Relaxed structures from a DFT study of interstitial Ru in Al4Sb3As (P-43m)

They can include metastable forms and reference structures, such as a clean host or a free molecule. Learned potentials proposed many of the starting structures, and made any amorphous part.

A periodic cell (Al24As6RuSb18, charge +3, net moment 1 μB), relaxed in HSE06:
49
Lattice="-6.0351 -6.0351 6.0351 -6.0351 6.0351 6.0351 -6.0351 0 -12.0703" pbc="T T T"
Al -7.5 1.459 -7.535
Sb -8.922 -2.826 -6.116
As -6.006 0.12 -6.056
Sb -9.067 3.004 -6.082
Al -10.568 -4.655 -4.716
Al -7.442 -1.236 -4.596
Al -10.608 1.45 -4.616
Al -4.568 1.513 -4.582
Sb -12.024 -3.116 -3.12
Sb -3.061 -0.025 -3.067
Sb -12.079 3.026 -3.077
Sb -15.073 -0.055 -3.018
Sb -9.081 0.048 -2.995
Al -10.604 -1.549 -1.562
Al -13.518 1.44 -1.553
Al -7.505 1.491 -1.46
Al -10.766 4.577 -1.422
Al -4.466 -1.233 -1.232
Sb -9.038 3.104 -0.052
Sb -9.046 -2.971 0.024
As -11.985 -0.011 -0.001
As -6.116 0.043 0.038
Ru -14.061 1.018 1.034
Al -13.498 -1.569 1.409
Al -1.493 -1.436 1.429
Al -10.475 1.421 1.396
Al -7.492 -1.444 1.499
Al -4.59 1.447 1.481
Al -7.463 4.569 1.471
Sb -12.499 2.595 2.58
Sb -6.085 -3.072 3.027
Sb -3.043 -0.046 3.044
Sb -6.046 3.002 3.03
Sb -12.044 -3 3.05
Sb -9.034 0.002 3.06
Sb -14.93 -0.059 3.215
Al -4.755 -1.414 4.549
Al -7.538 -4.615 4.606
Al -10.604 -1.437 4.618
Al -7.476 1.456 4.593
Al -4.6 4.569 4.566
Al -13.423 1.449 4.81
Sb -9.072 -3.04 6.045
Sb -9.101 2.976 6.03
As -6.049 6 5.998
As -11.995 -0.024 6.138
As -6.07 0.015 6.072
Al -7.478 -1.494 7.468
Al -10.593 1.441 7.561

A periodic cell (Al24As6RuSb18), relaxed in HSE06:
49
Lattice="-6.0351 -6.0351 6.0351 -6.0351 6.0351 6.0351 -6.0351 0 -12.0703" pbc="T T T"
Sb -9.157 0.011 -8.936
Al -7.441 1.513 -7.56
Al -10.683 -1.516 -7.405
Sb -9.005 -3.122 -6.062
As -6.029 0 -6.123
Sb -8.98 3.12 -6.072
As -12.081 0.003 -5.972
Al -10.708 -4.884 -4.875
Al -4.589 1.43 -4.664
Al -7.436 -1.492 -4.644
Al -10.571 1.513 -4.633
Al -13.481 -1.478 -4.485
Sb -11.918 -3.138 -3.154
Sb -8.994 0.011 -3.103
Sb -3.091 -0.024 -3.063
Sb -12.041 3.067 -3.09
Sb -15.068 -0.011 -2.908
Al -10.542 -1.505 -1.57
Al -13.363 1.466 -1.496
Al -7.458 1.453 -1.478
Al -10.576 4.615 -1.541
Al -4.603 -1.448 -1.416
Al -16.771 -1.168 -1.152
As -11.915 -0.024 -0.072
Sb -9.017 -3.031 -0.042
Ru -14.845 0 -0.011
As -6.04 0.027 0.034
As -0.482 -0.001 0.024
Sb -9.016 3.052 -0.046
Al -13.334 -1.473 1.432
Al -10.545 1.463 1.414
Al -7.488 -1.453 1.453
Al -1.683 -1.509 1.545
Al -4.648 1.503 1.55
Al -7.469 4.561 1.491
Sb -15.004 -0.013 2.894
Sb -11.973 -3.036 3.026
Sb -9.018 0.026 3.035
Sb -12.019 3.02 2.983
Sb -6.108 -3.039 3.073
Sb -5.98 3.138 3.171
Al -13.487 1.462 4.521
Al -7.728 -4.507 4.565
Al -10.619 -1.393 4.616
Al -7.461 1.481 4.624
Sb -9.133 -2.937 6.132
As -12.112 0.003 6.051
Sb -9.159 2.932 6.079
Al -10.691 1.4 7.582

A periodic cell (Al24As6RuSb18, charge +2), relaxed in DD-RSH-CAM:
49
Lattice="-6.0351 -6.0351 6.0351 -6.0351 6.0351 6.0351 -6.0351 0 -12.0703" pbc="T T T"
Sb -9.02 -0.015 -9.041
Al -7.461 1.427 -7.462
Al -10.601 4.563 -7.495
Sb -9.076 -3.044 -5.994
As -6.021 -0.017 -6.044
Sb -9.034 3.007 -6.023
Al -10.669 -4.651 -4.641
Al -13.474 -1.426 -4.605
Al -7.467 -1.447 -4.62
Al -10.636 1.422 -4.617
Al -4.591 1.435 -4.612
Sb -3.021 -0.011 -3.053
Sb -11.999 -3.04 -3.026
Ru -9.039 -3.026 -3.03
Sb -6.076 -3.037 -3.028
Sb -9.044 -0.056 -3.023
Sb -15.054 -0.013 -3.008
Sb -12.057 3.01 -3.027
Al -4.6 -1.421 -1.451
Al -10.626 4.586 -1.455
Al -10.623 -1.442 -1.426
Al -13.49 1.435 -1.444
Al -7.443 1.422 -1.437
Sb -9.005 -3.044 -0.068
As -12.067 -0.014 -0.002
As -5.997 0.019 0.008
Sb -9.046 3.01 -0.032
Al -13.495 -1.452 1.443
Al -7.433 -1.428 1.425
Al -10.616 1.43 1.411
Al -7.473 4.563 1.437
Al -4.546 1.457 1.468
Sb -12.056 -3.026 3.008
Sb -6.019 -3.034 3.005
Sb -9.056 -0.019 2.984
Sb -15.075 0.057 3.01
Sb -6.021 3.011 3.007
Al -7.497 1.456 4.545
Al -7.487 -4.596 4.564
Al -10.579 -1.481 4.583
Al -4.61 -1.424 4.586
Al -13.44 1.385 4.62
Sb -9.005 -3.028 6.05
As -6.046 0.019 6.006
Sb -9.07 3.01 5.998
As -6.056 5.99 5.997
As -12.018 -0.046 6.051
Al -10.585 1.439 7.484
Al -7.494 4.557 7.467

A periodic cell (Al24As6RuSb18, charge +1, net moment 1 μB), relaxed in DD-RSH-CAM:
49
Lattice="-6.0351 -6.0351 6.0351 -6.0351 6.0351 6.0351 -6.0351 0 -12.0703" pbc="T T T"
Al -7.491 -1.46 -10.606
Sb -9.065 -0.022 -9.026
Al -10.63 4.586 -7.465
Al -7.53 1.426 -7.438
Sb -9.08 -3.03 -5.971
As -6.051 -0.012 -6.029
Sb -9.077 3.02 -5.994
Al -10.696 -4.576 -4.56
Al -7.441 -1.484 -4.561
Al -10.655 1.423 -4.578
Al -4.595 1.444 -4.621
Sb -12.155 -3.027 -2.999
Ru -9.047 -3.019 -3.018
Sb -9.051 -0.052 -3.016
Sb -15.097 0.016 -2.983
Sb -3.006 0.017 -3.049
Sb -12.07 3.018 -2.992
Al -10.66 -1.482 -1.469
Al -7.448 1.422 -1.452
Al -4.549 -1.418 -1.445
Al -13.508 1.444 -1.411
Al -10.626 4.606 -1.438
Sb -9.023 -3.03 -0.063
As -12.053 -0.012 -0.001
As -6 0.011 0.001
As -0.024 -0.004 0.009
Sb -9.027 3.019 -0.037
Al -13.512 -1.43 1.444
Al -7.445 -1.439 1.419
Al -10.572 1.426 1.408
Al -7.472 4.585 1.433
Al -4.572 1.459 1.475
Sb -12.066 -3.019 2.997
Sb -6.033 -3.021 3.02
Sb -9.037 -0.023 2.995
Sb -15.087 0.058 3.018
Sb -11.982 3.01 3.004
Sb -6.034 3.029 3.02
Al -7.491 -4.58 4.584
Al -10.61 -1.46 4.575
Al -4.623 -1.436 4.621
Al -13.441 1.457 4.563
Al -7.496 1.458 4.565
Sb -9.053 -3.017 6.041
As -12.044 -0.005 6.029
As -6.069 0.011 6.04
Sb -9.05 3.018 6.033
Al -7.518 -1.42 7.485
Al -10.61 1.455 7.49

A periodic cell (Al24As6RuSb18, net moment 2 μB), relaxed in DD-RSH-CAM:
49
Lattice="-6.0351 -6.0351 6.0351 -6.0351 6.0351 6.0351 -6.0351 0 -12.0703" pbc="T T T"
Al -7.485 -1.447 -10.615
Sb -9.055 0 -9.046
Al -7.486 1.426 -7.461
Sb -9.055 -3.025 -6.055
As -12.061 -6.024 -6.016
As -6.056 -0.028 -6.01
Sb -9.054 3.016 -6.036
Al -10.604 -4.568 -4.56
Al -7.51 -1.483 -4.557
Al -4.598 1.428 -4.584
Al -10.634 1.452 -4.593
Sb -12.096 -3.026 -3.01
Ru -9.048 -3.017 -3.018
Sb -9.051 0.021 -3.017
Sb -3.01 0.002 -3.016
Sb -12.075 3.016 -3.012
Al -10.593 -1.482 -1.473
Al -16.656 -1.443 -1.44
Al -4.58 -1.437 -1.442
Al -13.504 1.428 -1.447
Al -7.468 1.451 -1.438
Al -10.634 4.582 -1.433
Sb -9.046 -3.026 0.021
As -12.049 -0.028 -0.018
As -6.023 0.009 0.009
Sb -9.05 3.016 0.002
Al -13.504 -1.456 1.438
Al -7.469 -1.44 1.45
Al -10.615 1.427 1.43
Al -7.482 4.591 1.444
Al -4.575 1.462 1.462
Sb -12.061 -3.019 3.018
Sb -6.033 -3.019 3.02
Sb -15.085 -0.025 3.019
Sb -9.048 0 3.014
Sb -12.041 3.011 3.014
Sb -6.034 3.028 3.02
Al -7.48 -4.586 4.591
Al -10.617 -1.445 4.585
Al -4.599 -1.438 4.59
Al -13.531 1.466 4.564
Al -7.493 1.462 4.579
Sb -9.049 -3.014 6.033
As -12.078 0.011 6.02
As -6.046 0.008 6.032
Sb -9.055 3.022 6.04
Al -7.488 -1.439 7.482
Al -10.622 1.449 7.483
Sb -9.058 0.002 9.055

A periodic cell (Al24As6RuSb18, charge -1, net moment 1 μB), relaxed in DD-RSH-CAM:
49
Lattice="-6.0351 -6.0351 6.0351 -6.0351 6.0351 6.0351 -6.0351 0 -12.0703" pbc="T T T"
Al -7.444 1.488 -7.563
Al -10.666 -1.479 -7.421
Sb -9.016 -3.045 -6.062
As -6.033 0.002 -6.105
Sb -8.984 3.039 -6.064
As -12.091 0.002 -5.993
Al -10.628 -4.88 -4.889
Al -4.598 1.436 -4.656
Al -7.465 -1.455 -4.632
Al -10.576 1.478 -4.632
Al -13.482 -1.483 -4.51
Sb -11.919 -3.153 -3.166
Sb -9.022 0.002 -3.055
Sb -3.089 -0.025 -3.069
Sb -12.033 3.065 -3.088
Sb -15.059 -0.002 -2.973
Al -10.596 -1.508 -1.543
Al -13.411 1.493 -1.505
Al -7.479 1.452 -1.454
Al -10.579 4.612 -1.507
Al -4.615 -1.447 -1.43
Al -16.664 -1.162 -1.143
As -11.965 -0.023 -0.058
Sb -9.032 -3.016 -0.027
Ru -14.751 0.01 0.002
As -6.046 0.023 0.034
As -0.419 0.001 0
Sb -9.032 3.04 -0.01
Al -10.588 1.446 1.421
Al -13.396 -1.494 1.454
Al -7.49 -1.453 1.464
Al -1.644 -1.499 1.509
Al -4.648 1.51 1.531
Al -7.457 4.552 1.499
Sb -11.997 -3.041 3.037
Sb -15.03 -0.012 2.956
Sb -9.029 0.03 3.039
Sb -12.057 3.02 2.988
Sb -6.084 -3.038 3.064
Sb -3.108 0.012 3.084
Sb -5.946 3.15 3.179
Al -13.514 1.453 4.547
Al -7.699 -4.524 4.555
Al -10.629 -1.397 4.615
Al -7.455 1.493 4.608
Sb -9.123 -2.95 6.104
As -12.115 0.003 6.053
Sb -9.151 2.951 6.054
Al -10.67 1.397 7.552

A periodic cell (Al24As6RuSb18, charge +4), relaxed in DD-RSH-CAM with forces of up to 0.14 eV/Å left:
49
Lattice="-6.0351 -6.0351 6.0351 -6.0351 6.0351 6.0351 -6.0351 0 -12.0703" pbc="T T T"
Al -7.504 1.454 -7.537
As -5.987 0.13 -6.074
Sb -9.088 2.995 -6.087
Sb -8.916 -2.836 -6.029
As -12.098 0.007 -5.997
Al -10.581 -4.728 -4.72
Al -7.408 -1.198 -4.562
Al -10.628 1.451 -4.6
Al -4.595 1.534 -4.569
Sb -12.025 -3.134 -3.14
Sb -3.093 -0.022 -3.064
Sb -12.117 3.042 -3.068
Sb -15.074 -0.078 -3.024
Sb -9.097 0.06 -2.98
Al -10.593 -1.586 -1.577
Al -13.493 1.372 -1.554
Al -7.502 1.485 -1.45
Al -10.757 4.556 -1.419
Al -4.511 -1.278 -1.27
Sb -9.05 -2.969 0.045
As -11.961 0.021 0.014
As -6.117 0.028 0.024
Sb -9.016 3.117 -0.05
Ru -14.023 1.043 1.026
Al -13.503 -1.549 1.341
Al -1.514 -1.433 1.406
Al -10.441 1.439 1.413
Al -7.477 -1.437 1.504
Al -4.608 1.439 1.467
Al -7.467 4.598 1.482
Sb -12.467 2.621 2.597
Sb -6.082 -3.082 3.036
Sb -3.042 -0.04 3.035
Sb -6.068 2.99 3.013
Sb -12.09 -2.957 3.057
Sb -9.027 -0.012 3.067
Sb -14.895 0.026 3.2
Al -4.746 -1.411 4.539
Al -4.614 4.544 4.542
Al -7.551 -4.62 4.604
Al -10.612 -1.433 4.624
Al -7.474 1.452 4.6
Al -13.378 1.489 4.847
Sb -9.083 -3.048 6.041
Sb -9.113 2.973 6.014
As -6.06 5.973 5.969
As -11.981 -0.02 6.155
Al -7.476 -1.508 7.45
Al -10.579 1.448 7.569

A periodic cell (Al24As6RuSb18, charge -2), relaxed in DD-RSH-CAM with forces of up to 0.13 eV/Å left:
49
Lattice="-6.0351 -6.0351 6.0351 -6.0351 6.0351 6.0351 -6.0351 0 -12.0703" pbc="T T T"
Al -7.445 1.315 -7.628
As -5.973 -0.023 -6.115
Sb -9.057 2.67 -6.085
Sb -9.017 -2.875 -6.047
Al -10.644 -4.752 -4.888
Al -7.444 -1.389 -4.606
Al -10.65 1.28 -4.579
Al -4.625 1.455 -4.62
Al -13.567 -1.501 -4.467
Sb -11.977 -3.144 -3.124
Sb -3.09 -0.025 -3.061
Sb -11.984 3.082 -3.146
Sb -9.032 -0.04 -2.966
Sb -15.03 0.031 -2.834
Al -10.516 4.628 -1.567
Al -10.639 -1.525 -1.479
Al -7.474 1.486 -1.474
Al -13.364 1.637 -1.481
Al -4.613 -1.464 -1.434
Al -16.348 -1.129 -0.801
As -11.999 0.003 -0.058
Sb -9.039 -3.046 -0.009
As -6.055 0.023 0.003
As -0.343 -0.025 -0.006
Sb -9.023 3.054 -0.01
Ru -14.659 0.399 0.145
Al -13.651 -1.541 1.189
Al -7.495 -1.458 1.439
Al -1.624 -1.525 1.439
Al -10.59 1.436 1.405
Al -4.691 1.524 1.514
Al -7.434 4.53 1.524
Sb -12.119 -2.955 2.931
Sb -14.993 0.053 2.9
Sb -6.08 -3.043 3.047
Sb -3.139 -0.052 2.979
Sb -9.023 0.023 3.017
Sb -12.058 3.016 2.979
Sb -5.876 3.191 3.215
Al -7.655 -4.561 4.556
Al -10.657 -1.423 4.556
Al -4.659 -1.445 4.631
Al -13.49 1.443 4.561
Al -7.438 1.505 4.556
Sb -9.146 2.91 6.032
Sb -9.146 -2.977 6.065
As -6.159 -0.054 6.073
As -12.086 -0.017 6.068
Al -10.637 1.366 7.591

A periodic cell (Al24As6RuSb18, charge +3, net moment 1 μB), relaxed in DD-RSH-CAM:
49
Lattice="-6.0351 -6.0351 6.0351 -6.0351 6.0351 6.0351 -6.0351 0 -12.0703" pbc="T T T"
Al -7.503 1.464 -7.533
Sb -8.931 -2.82 -6.128
As -6.01 0.125 -6.054
Sb -9.065 3.015 -6.082
Al -10.547 -4.661 -4.712
Al -7.444 -1.232 -4.596
Al -10.602 1.454 -4.619
Al -4.569 1.515 -4.582
Sb -12.024 -3.129 -3.125
Sb -3.072 -0.032 -3.063
Sb -12.082 3.022 -3.088
Sb -15.063 -0.059 -3.009
Sb -9.085 0.046 -2.994
Al -10.605 -1.561 -1.569
Al -13.507 1.441 -1.539
Al -7.509 1.493 -1.46
Al -10.783 4.577 -1.424
Al -4.515 -1.275 -1.274
Sb -9.043 3.11 -0.054
Sb -9.043 -2.973 0.021
As -11.967 -0.021 -0.015
As -6.121 0.035 0.026
Ru -14.034 1.041 1.05
Al -13.496 -1.548 1.409
Al -1.494 -1.43 1.424
Al -10.474 1.419 1.394
Al -7.49 -1.445 1.497
Al -4.595 1.44 1.467
Al -7.465 4.573 1.471
Sb -12.442 2.65 2.631
Sb -6.087 -3.077 3.031
Sb -12.047 -2.997 3.048
Sb -3.048 -0.041 3.043
Sb -6.052 2.992 3.022
Sb -9.036 -0.003 3.061
Sb -14.939 -0.072 3.228
Al -7.539 -4.625 4.61
Al -10.61 -1.441 4.62
Al -4.764 -1.409 4.551
Al -7.482 1.458 4.6
Al -4.608 4.562 4.558
Al -13.419 1.447 4.813
Sb -9.07 -3.04 6.044
Sb -9.111 2.983 6.026
As -6.039 5.998 5.999
As -11.99 -0.023 6.144
As -6.074 0.022 6.075
Al -7.472 -1.498 7.47
Al -10.583 1.439 7.569

A periodic cell (Al24As6RuSb18), relaxed in DD-RSH-CAM:
49
Lattice="-6.0351 -6.0351 6.0351 -6.0351 6.0351 6.0351 -6.0351 0 -12.0703" pbc="T T T"
Sb -9.158 0.012 -8.936
Al -7.441 1.515 -7.56
Al -10.683 -1.515 -7.402
Sb -9.007 -3.122 -6.062
As -6.032 0.001 -6.124
Sb -8.983 3.12 -6.072
As -12.081 0.003 -5.97
Al -10.705 -4.883 -4.874
Al -4.591 1.429 -4.665
Al -7.437 -1.492 -4.646
Al -10.571 1.512 -4.634
Al -13.482 -1.477 -4.483
Sb -11.915 -3.138 -3.154
Sb -8.994 0.011 -3.103
Sb -3.09 -0.024 -3.063
Sb -12.039 3.066 -3.089
Sb -15.071 -0.009 -2.909
Al -10.542 -1.503 -1.569
Al -13.364 1.464 -1.494
Al -7.458 1.452 -1.478
Al -10.576 4.617 -1.539
Al -4.604 -1.448 -1.415
Al -16.768 -1.17 -1.153
As -11.916 -0.024 -0.072
Sb -9.017 -3.031 -0.042
Ru -14.85 0 -0.011
As -6.041 0.027 0.034
As -0.476 -0.001 0.025
Sb -9.016 3.052 -0.047
Al -13.336 -1.471 1.429
Al -10.545 1.462 1.412
Al -7.488 -1.453 1.452
Al -1.681 -1.509 1.546
Al -4.65 1.502 1.549
Al -7.467 4.56 1.49
Sb -15.006 -0.013 2.894
Sb -11.973 -3.035 3.025
Sb -9.017 0.026 3.035
Sb -12.019 3.019 2.982
Sb -6.105 -3.039 3.073
Sb -5.978 3.138 3.172
Al -13.488 1.461 4.521
Al -7.726 -4.507 4.565
Al -10.619 -1.392 4.616
Al -7.459 1.48 4.625
Sb -9.132 -2.937 6.134
As -12.113 0.003 6.051
Sb -9.158 2.932 6.078
Al -10.691 1.398 7.579
